Simulation summary

Si-Br bond breaking on halogen-etched silicon with H2O as the attacking species (Si(SiH₃)₃-Br cluster, aq.) (no further explicit waters, etchant at 1 mol/L, direct path with no adduct) was studied in r2SCAN-D4/SMD//B3LYP-D4 (remark: this method missed its lab check), where its Gibbs free energy of the reactant complex relative to the separated reactants at 25 °C equals 18.0 kJ mol⁻¹ and its G_rel of the product complex (25 °C, reference: infinitely separated reactants) equals 39.2 kJ mol⁻¹.
The band of the symmetric Ir-O stretch of OH bonded to two Ir (one mode per cell) at the reacting site after the step Ru(EtCp)2 → C14H17Ru* + H* (Ru(EtCp)2 dissociates at a C-H bond of an ethyl's CH3) on Ir(111) with 0.25 ML of O in fcc hollows, (2×2) (simulation cell of 1.0 nm²) was studied in rev-vdW-DF2 (remark: not checked against measurements; the product may have lower forms), where its infrared intensity per cell for polarization perpendicular to the surface equals 0.9 km/mol.
A Si atom (bonded to 3 C at 1.87 to 1.93 Å and 1 Si at 2.51 Å; 1.9 Å from the defect's centre; 5.4 Å into the 4H-SiC from the interface) at a C vacancy (charge -2; 5.6 Å into the 4H-SiC from the interface) in a stack of SiO₂/4H-SiC(11̄00) was studied in HSE06 ΔSCF (remark: atoms' shifts narrowly missed their lab check; one small model of the interface; the frozen core made Si's shifts 12% too large in test molecules), where its EB(Si 2p) − ⟨EB⟩(Si 2p inside defect-free 4H-SiC) equals -1.92 eV.
Within PBE0-D3(BJ)//ωB97X-D3(BJ), the gas-phase dissociative ionization e⁻ + LaCp2H → LaCpH + Cp⁺ + 2 e⁻ (remark: not checked against measurements) is found to have an Eth (thermochemical, 0 K) of 12.46 eV.
Within LDA, BaTiO₃ in the perovskite structure with 4 Nd and 4 Al substituting for Ba and Ti, respectively, per 8 f.u. (Cc structure, single quasi-random supercell, no applied stress, pseudo-cubic axes a, b, c from shortest to longest) (remark: the same calculation in r2SCAN+rVV10 missed its lab check) is found to have a frequency of the soft mode polarized along a of 160 cm^-1, a soft-mode frequency ωs in the b direction of 160 cm^-1, a frequency of the soft mode polarized along c of 96 cm^-1, a Δε_soft/ε_ion along a of 0.18, a relative weight of the soft mode in the phonon part of the permittivity (E ∥ b) of 0.18 and a soft-mode fraction of the ionic dielectric constant along c of 0.19.
A surface O atom (bonded to 3 Hf, and to V of the adsorbate; 1.3 Å below the adsorbate-free surface's top heavy atom) beside the adsorbed product of the step O-H* + VOCl3 → O-VOCl2* + HCl on hydroxylated m-HfO₂(1̄11) slab with 2.3 singly coordinated and 2.3 bridge-bonded OH groups per nm² of surface (θ = 0.76 nm⁻²) was studied in r2SCAN on r2SCAN+rVV10 geometries (remark: the product may have lower forms), where its ground-state Bader charge of O equals -1.28 e and its Bader charge on core-ionised O, counting the hole's positive charge equals -0.82 e.
An O atom (bonded to 3 In; to 4 In without the defect; 3.12 Å from the defect) at interstitial H (charge +1; as a hydroxyl; nearest metals In at 2.6 Å, In at 2.8 Å, In at 2.9 Å, In at 2.9 Å and In at 3.1 Å) in amorphous indium-zinc oxide (5:1 In:Zn) was studied in r²SCAN (remark: not checked against measurements; a learned potential made the glass; without the cell's charged background, about 0.2 eV higher per unit of positive charge; with the core hole its sign may differ), where its initial-state O 1s core-level binding energy shift relative to the O average in the defect-free film equals -0.25 eV and its initial-state oxygen 1s core-electron binding energy minus that of the same atom without the defect equals -0.41 eV.
Within HSE06 on r2SCAN geometries, a Ga atom (neighbours O at 1.87, 1.89 and 1.91 Å; H at 1.52 Å; nearest metal Zn at 2.87 Å; 1.52 Å from the defect) at interstitial H (charge -1; as H on metal; nearest metals Ga at 1.5 Å, Ga at 2.6 Å, Zn at 2.9 Å, Zn at 3.0 Å and Ga at 3.1 Å) in amorphous gallium-zinc oxide (1:2 Ga:Zn) (remark: such values missed their lab check; a learned potential made the glass; usually not the lowest form at this charge; includes a lasting rearrangement of the glass) is found to have a ⁷¹Ga C_Q of -31.4 MHz and a quadrupole asymmetry parameter η of 0.66.
Within GGA-PBEsol, the band of the antisymmetric Si-O stretch of O bonded to two Si (one mode per cell) at the reacting site before the step O-SiMe3* + MgCp2 → O-Mg(C5H5)* + Si(C5H5)Me3 (earlier: SiMe3(NMe2) binds at O-H and loses NMe2 as HNMe2) on α-cristobalite SiO₂(101) surface with 4.9 single silanol groups per nm² (simulation cell of 1.6 nm²) is found to have a mean internuclear distance r of the bonds taking part in the stretch of 1.637 Å.
Within r²SCAN, Ru diffusion along the coincidence-site-lattice interface between Rh(111) and O-terminated α-quartz SiO₂(0001) (13:4 lattice match, 13.9° rotation, strains of -1.5% and -1.5% in SiO₂) (remark: this method missed its lab check; an idealized interface) is found to have an energy of substitutional Ru relative to the lowest-energy Ru configuration there of 0.00 eV, an energy of the Ru–vacancy complex on Rh sites above the most stable Ru configuration there of 0.28 eV and a relative energy of the Ru interstitial or interstitialcy, referenced to the most stable Ru state there of 0.93 eV.
Within RPBE//rev-vdW-DF2, the reaction Rh(MeCp)(chd)* → Rh(cyclo[CH2CHCHCHCHCH])(MeCp)* + H* on Rh(211) precovered with 11.2 H per nm² (1.78 nm² cell, chd: 1,3-cyclohexadiene) (remark: the barrier may be too low, as DFT didn't follow the whole path; DFT didn't follow the whole path; the clean surface's value is doubtful; it binds differently on the clean surface) is found to have a transition-state energy relative to that on the clean surface, both referenced to the gas phase of 1.41 eV.
A Ta atom (in C8H24N4Ta; bonded to 4 N, and to 2 O of the surface) of the adsorbed product of the step O-H* + Ta(NMe2)5 → O-Ta(NMe2)4* + HNMe2 on am-Ta₂O₅ with a surface OH concentration of 4.7 per nm² (θ = 0.79 nm⁻²) was studied in HSE06 ΔSCF on r2SCAN+rVV10 geometries (remark: not checked against measurements; one small patch, and a learned potential made the glass; the surface is metastable, as it has a lower form; the product may have lower forms; less sure for a transition metal in a compound), where its Ta 4f7/2 core-level binding-energy shift relative to Ta with 5 N neighbours in gaseous PDMAT equals 0.04 eV.
Within HSE, a near-interface Ge dangling bond with three Ge back-bonds at Al₂O₃/Ge(001) (0.6 Å into the Ge from interface 2, the lower (001) face of Ge against Al2O3, total charge 0, reaction: Ge-H → bare Ge + H in a nearby bond) (remark: one path at one site in one model; not checked against measurements) is found to have a forward barrier height of 2.04 eV, a barrier height for the reverse reaction of 0.74 eV and a reaction energy of 1.30 eV.
The reaction InCH3(g) + H* → InH(CH3)* (insertion in a surface bond) at a surface N atom on H-covered AlN(0001̄) surface (top layer 75% H-covered, surface cell of 1.00 nm²) was studied in HSE06-D3(BJ)//r2SCAN+rVV10 (remark: its k-points omit Γ, so the gap may be too wide), where its theoretical thin-slab band gap including surface states before the reaction equals 4.06 eV, its slab HOMO energy vs. vacuum before reaction equals -4.77 eV, its vacuum-aligned lowest empty level of the slab before the surface reaction equals -0.71 eV, its theoretical E_gap (thin slab, incl. surface states, TS) equals 2.82 eV and its theoretical thin-slab Eg including surface states in the adsorbed-product state equals 4.29 eV.
Within PBEsol on HSE06 geometries, vanadium (V, which isn't a vacancy) on Ge's site in rutile GeO2 (P42/mnm) (charge -1, spin 1, about D2h symmetry, nucleus: O with 3 Ge at 1.86 to 1.93 Å, 3.46 Å from the atom with the most spin, mean of 4 alike) is found to have an isotropic part of the ¹⁷O hyperfine tensor of -3.72 MHz, an anisotropic part b of the ¹⁷O hyperfine interaction (A∥ = a_iso + 2b) of -0.25 MHz, a ¹⁷O quadrupole coupling constant of 7.74 MHz and a Voronoi spin population of the atom of 0.004 electrons.
A Gd atom occupying an Al lattice site in zinc blende AlSb (at the chemical-potential limit giving the lowest formation energy, Δμ(Gd) = -2.35 eV, Δμ(Al) = 0 eV (elemental references)) was studied in r2SCAN+rVV10 with HSE06 band edges (remark: the defect may not keep this charge in a larger cell; the guest's 4f shell is frozen; not checked against measurements), where its formation energy (charge -2, Fermi level at VBM) equals 6.14 eV.
Within HSE, a vacancy of O in InGaZnO4 (P2/m) (Ga and Zn ordered in rows, charge +1, spin 1/2, on the O site with 3 In and 1 Zn at a mean 2.12 Å, about Cs symmetry, nucleus: In with 5 O at 2.12 to 2.20 Å, with the most spin) (remark: this charge is never the stable one; the isotropic part lacks core polarization) is found to have an A_iso(¹¹⁵In) of 1045 MHz and an anisotropic ¹¹⁵In hyperfine interaction constant b (A∥ = a + 2b) of 30.8 MHz.
Within RPBE//rev-vdW-DF2, the reaction Co(iPr-dad)2* → Co(iPr-dad)* + iPr-dad* on Si-terminated CoSi2(111) precovered with 2.0 N(CH3)2 per nm² (1.49 nm² cell, iPr-dad: 1,4-diisopropyl-1,4-diazabutadiene) (remark: the barrier may be too high, as the path starts above the reactants' lowest state; DFT didn't follow the whole path) is found to have a saddle-point energy with respect to the gaseous reactant of 4.58 eV.
Within RPBE ΔSCF on r2SCAN+rVV10 geometries, a W atom (bonded to 5 Cl, and to 2 Si and 2 Ti of the surface) of intact adsorbed WCl5 on clean C54-TiSi₂(001) slab (θ = 0.64 nm⁻²) (remark: its lab check passed, but had no case like this; the thin slab distorts; the surface is metastable, as it has a lower form; its calibration, in a metal, may not carry over; at best metastable, as a reacted form is lower; about the mean of a spin-split line; less sure for a transition metal in a compound) is found to have a binding energy of the W 4f7/2 photoemission line (zero at the Fermi level, calibrated using one measured line) of 31.72 eV.
Within CCSD(T)//ωB97X-D3(BJ), the gas-phase dissociative ionization e⁻ + SnCl3(OMe) → SnCl3⁺ + OCH3 + 2 e⁻ (remark: not checked against measurements) is found to have an Eth (thermochemical, 0 K) of 11.86 eV.
Within r²SCAN, Hf migration along the hcp Ru (101̄1)[12̄10] symmetric tilt GB (remark: this method missed its lab check) is found to have a migration energy of the Hf–vacancy pair on Ru sites along [12̄10] of 2.09 eV and a migration energy of the Hf–vacancy pair on Ru sites along [101̄2̄] of 2.91 eV.
the Si₃H₈* → SiH₃SiH₂* + SiH₃* step on Si-terminated NiSi₂(111) already holding 5.2 CH₂CHCH₂* per nm² (A = 1.15 nm²) was studied in r2SCAN+rVV10//rev-vdW-DF2 (remark: the same calculation in rev-vdW-DF2 missed its lab check on clean surfaces' barriers; the surface itself rearranges; the layer rearranges into a higher form than its reference, and a lower one may exist; the layer has a lower arrangement that the search missed; the search may have missed a lower arrangement of the layer; no saddle, and the path may rise further), where its maximum energy along the proposed path relative to the separately adsorbed products equals 2.90 eV.
B at the coincidence heterointerface of Cu(111) on Si-terminated 3C-SiC(111) (solute coverage 1 atom per 0.72 nm², 13:9 coincidence cell, 13.9° rotation, SiC strained -1.4% and -1.4%) was studied in GGA-PBEsol (remark: not checked against measurements; an idealized interface, with no sites tried inside the SiC), where its lowest segregation energy, referenced to an interstitial site in bulk Cu (negative values favour segregation) equals -1.01 eV.
F⁻-induced Si–O bond scission in the SiO₂ model cluster SiF₃-OSi(OH)₃ in water (no additional explicit H2O molecules, 1 mol/L etchant, associative route) was studied in LC-ωPBE-D3(BJ)/SMD//B3LYP-D4 (remark: this method missed its lab check; no saddle was found, so a constrained structure stands in for it; in ωB97M-V/SMD it lies below a neighboring minimum, so is no barrier from that side; with so few waters the separated reactants lie too high, so the etchant seems too reactive), where its ΔG of TS2 vs. separated reactants (Si–O cleavage, 25 °C) equals 38.4 kJ mol⁻¹.